First-principles data

Crystal; System; Functional; Remark; Result
bare Ru(0001); "tris(tert-butoxy)(hydroxy)silane adsorbed on a full inhibitor layer of aniline (bound by aniline → C6H6N* + ½ H2; 1.9 per nm²), less one molecule per cell,, 1.57 nm² cell, gas at 10 Pa"; transition-state theory on rev-vdW-DF2//r²SCAN+rVV10; "not checked against measurements; with estimated vibrations"; log10 of the equilibrium fractional coverage by the intact molecule, ignoring reactions (250 °C) 0.0
amorphous HfO2 with 6.7 F per nm²; "reaction Ru(tmm)(CO)3 → Ru(tmm)(CO)2* + CO (Ru(tmm)(CO)3 = tricarbonyl(trimethylenemethane)ruthenium) at a full inhibitor layer of aniline (bound by aniline → aniline*; 3.3 per nm²), less one molecule per cell,, 1.19 nm² cell"; r²SCAN+rVV10; "one patch of a glass that a learned potential made; the slab has a lower form"; "reacting Ru-F distance at the transition state 2.83 Å; reacting Ru-C distance at the transition state 2.85 Å"
methylated a-SiO2 (SiOCH model) with 2.8 Si-CH3 and 1.4 OH per nm²; bis(N,N'-diisopropylacetamidinato)cobalt adsorbed, lateral cell area: 1.45 nm²; r²SCAN+rVV10; "not checked against measurements; one patch of a glass that a learned potential made; the slab may have a lower form"; molecular adsorption energy (negative if bound) -1.10 eV
Mo native oxide, modeled as a-MoO3 with 4.1 OH/nm²; "H2 adsorbed on a full inhibitor layer of acetic acid (bound by AcOH + OH* → C2H3O2* + H2O; 4.1 per nm²), lateral cell area: 1.46 nm²"; optB88-vdW//r²SCAN+rVV10; "r2SCAN+rVV10 missed its lab check on layers' densities and losses; one patch of a glass that a learned potential made; the reference surface relaxed to a lower form"; molecular adsorption energy (negative if bound) -0.09 eV
a-InGaZnO4 with a surface OH coverage of 6.9 per nm²; reaction O-H* + Hf(MeCp)2Me(OMe) → O-Hf(MeCp)2(OMe)* + CH4 (Hf(MeCp)2Me(OMe) = methoxo(methyl)bis(methylcyclopentadienyl)hafnium), lateral cell area: 1.16 nm²; optB88-vdW//r²SCAN+rVV10; "r2SCAN+rVV10 missed its lab check on barriers; one patch of a glass that a learned potential made; the slab has a lower form"; "activation barrier (from the adsorbed state) 0.57 eV; transition-state energy (relative to the separated reactants) -1.17 eV"
H-terminated Si(110), one H per uppermost Si atom, vs. non-crystalline SiO2 with 4.1 OH per nm²; initial uptake of HfCl4 with no inhibitor, precursor pressure of 10 Pa; transition-state theory on r²SCAN+rVV10 (no better than guessing on published processes); "this method missed its lab check on sticking probabilities; first steps on ideal surfaces, not a film's selectivity; one patch of a glass that a learned potential made; the limits are for a further step that takes 1 s or no time; the slab has a lower form; this approach missed its lab check on selectivity"; "lower limit of log10 of the uptake rate on H-terminated Si(110) over that on SiO2 (150 °C) -26.1; lower limit of log10 of the uptake rate on H-terminated Si(110) over that on SiO2 (250 °C) -21.9; lower limit of log10 of the uptake rate on H-terminated Si(110) over that on SiO2 (350 °C) -19.0; upper limit of log10 of the uptake rate on H-terminated Si(110) over that on SiO2 (150 °C) -17.4; upper limit of log10 of the uptake rate on H-terminated Si(110) over that on SiO2 (250 °C) -14.9; upper limit of log10 of the uptake rate on H-terminated Si(110) over that on SiO2 (350 °C) -13.1"
bare Mo(110); "reaction MoO2Cl2 → MoO2Cl* + Cl* at a full inhibitor layer of (dimethylamino)dimethyl(3,3,3-trifluoropropyl)silane (bound by SiMe2(C2H4CF3)(NMe2) → SiC7H15NF3* + ½ H2; 2.0 per nm²), less one molecule per cell,, 1.54 nm² cell"; optB88-vdW//r²SCAN+rVV10; not checked against measurements; reaction energy (from the separated reactants to the adsorbed products) -4.87 eV
clean W(110); "reaction C6H18NSi2* → CH2* + C5H16NSi2* at a full inhibitor layer of hexamethyldisilazane (bound by SiMe3(NHSiMe3) → Si2C6H18N* + ½ H2; 2.0 per nm²), lateral cell area: 1.48 nm²"; optB88-vdW//r²SCAN+rVV10; "r2SCAN+rVV10 missed its lab check on layers' densities and losses; some of the layer's molecules broke further as it was packed"; activation barrier 0.24 eV